Calculated properties

Calculations on Al<sub>3</sub>Ni<sub>2</sub>Ti (P4/mmm, no. 123) with GAM yield a formation energy of -0.59 eV/atom. Experimentally, NbB2 (P6/mmm) has a formation enthalpy of -251.2 kJ/mol, or -0.8678 eV/atom (298 K). With r²SCAN+rVV10, we obtain for niobium diboride (R-3m, no. 166) a formation energy of -0.29 eV/atom.